Computed values

r2SCAN+rVV10 gives Ca6AuSb2 (P-62m, hexagonal) a volume per atom of 30 Å^3/atom.